DFT results

According to r2SCAN, W–Si vacancy pair in tetragonal tungsten disilicide (I4/mmm) (remark: not checked against measurements; a lower path may exist; uses lower magnetic states in which it wasn't relaxed; an unusually large prefactor, for which the harmonic approximation is untested) has an attempt frequency ν* along the c axis (Vineyard) of 1700 THz.